Calculated properties

Q: What does HSE06 give for CuHg₂GaTe₄ (I4̄2m, No. 121)?
A: The enthalpy of formation is -0.34 eV per atom.

Q: What does r2SCAN give for FeGa2N3 (Cmc21)?
A: The enthalpy of formation is -0.45 eV per atom.

Task: estimate the r2SCAN result for V₃Co₂₀B₆ (Fm3̄m, No. 225).
Answer: enthalpy of formation -0.19 eV per atom

Task: estimate the r²SCAN+rVV10 result for Li₁₃Mg₃Pd₅Ge₅Te₃ (R3m, No. 160).
Answer: enthalpy of formation -0.70 eV per atom